First-principles data

- Si(100)-(2×1) passivated with one H per dimer atom (two per dimer), etch step H2O2(g) → H2O (near the surface, with no covalent bond to it) + O (on the site's own Ge and its neighbour Si), with the surface's Ge-Si (the named bond) parted (the first reaction of H2O2 near the Ge-Si dimer bond of (*Si)2(*SiH)GeH; Ge in place of the reacting Si atom), 1.18 nm^2 surface supercell: transition-state theory on ωB97M-V//r2SCAN+rVV10 (remark: r2SCAN+rVV10 missed its lab check on barriers; another bond may react more easily) log10 of the rate of crossing the barrier in s⁻¹ (from the gas at 1 Torr, per free site, 25 °C) -16.3, log10 of the rate of crossing the barrier in s⁻¹ (from the gas at 1 Torr, per free site, 250 °C) -8.3, log10 of the rate of crossing the barrier in s⁻¹ (from the gas at 1 Torr, per free site, 600 °C) -3.7, log10 of the rate constant of crossing the barrier in s⁻¹ (from the adsorbed state, 25 °C) -10.0, log10 of the rate constant of crossing the barrier in s⁻¹ (from the adsorbed state, 250 °C) -0.6
- hydroxylated α-cristobalite SiO₂(101) (4.9 OH/nm², single silanols), etch step (*O)3SiH + HF(g) → (*O)3SiF + H2(g) (HF replacing H), supercell cross-section 1.63 nm²: transition-state theory on HSE06-D3(BJ)//r2SCAN+rVV10 with a ωB97M-V cluster correction (remark: r2SCAN+rVV10 missed its lab check on barriers) log10 of the rate of crossing the barrier in s⁻¹ (from the gas at 1 Torr, per free site, 250 °C) -9.2, log10 of the rate of crossing the barrier in s⁻¹ (from the gas at 1 Torr, per free site, 600 °C) -4.3, log10 of the rate constant of crossing the barrier in s⁻¹ (from the adsorbed state, 25 °C) -18.5, log10 of the rate constant of crossing the barrier in s⁻¹ (from the adsorbed state, 250 °C) -5.2, log10 of the rate constant of crossing the barrier in s⁻¹ (from the adsorbed state, 600 °C) 1.9